Simulation summary

| Compound | Space group | Case | Theory | Remark | Result | measured |
|---|---|---|---|---|---|---|
| ZrTiS$_{4}$ | I$\bar{4}$m2 | +1% biaxial strain in the (110) plane | DFT (PBEsol) | - | theoretical band gap E$_{g}$ 0.0 eV | - |
| Ca3BN3 | P4/mmm | +2.25% uniaxial strain along [100], other dimensions held | DFT-LDA | doubtful | hole effective mass m$_{h}$* harmonically averaged over directions 0.618 m_0 | - |
| Cd$_{3}$ZnTe$_{2}$Se$_{2}$ | Pm | - | DFT (PBEsol) | - | shortest center-to-vertex distance in the Se coordination polyhedron 2.450 angstrom; d$_{max}$ from Se to its first coordination shell 2.660 angstrom | - |
| BaHfS$_{3}$ | P3m1 | - | MACE-MPA-0 (machine-learned potential) | - | formation energy from the elements -1.5 eV atom⁻¹ | - |
| Sr2CaMoO6 | Fm-3m | - | DFT (PBE) | without LO-TO splitting | highest optical phonon frequency at Γ 817 1/cm | - |
| BaSn | Cmcm | - | TPSS | - | density of states within about 0.2 eV of the Fermi energy 0.416 states/eV per atom | - |
| MnFePd$_{3}$Ni$_{3}$ | P$\bar{4}$m2 | -1% biaxial strain in the (001) plane | PET-OMat-S (machine-learned potential) | - | volume 13 Å³ per atom | - |
| Bi$_{2}$Te$_{3}$ | R$\bar{3}$m | - | PBE+D3(BJ) | doubtful: the gap is so narrow that the bands may be inverted | hole effective mass m$_{h}$* harmonically averaged over directions 0.055 m_0 | hole mass = 0.21 m_e (300 K) |